## Li4Sr3Si2N6 (space group C2/m, No. 12), O substituting for N (7-fold site), 1 in 18
HSE06 results
theoretical widest gap near the Fermi level: 3.046 eV
theoretical gap between filled and empty levels: 0.000 eV

## CsKO (space group C2/m, No. 12), neutral K antisite on the Cs site, 36-atom cell
r2SCAN results
remark: doubtful: it relaxed to a cell whose proportions differ from the given one's by over 8%
theoretical widest gap near the Fermi level: 1.129 eV
theoretical gap between filled and empty levels: 1.129 eV